## carbon vacancy close to the interface between a SiO2 overlayer and 4H-SiC(11-20), in 4H-SiC, d = 6.9 Å from interface 1, site CN = 4 (Si)
DFT-HSE06 results
remark: one site in one model; a metastable level; this method missed its lab check
E(-1/-2) − EV, with EV of amorphous SiO2: 5.06 eV
(-1/-2) charge transition level below the CBM of amorphous SiO2: 2.41 eV